DFT results

Task: estimate the vdW-DF-cx result for In2NSb (P-4m2).
Answer: calculated band gap 0.0 eV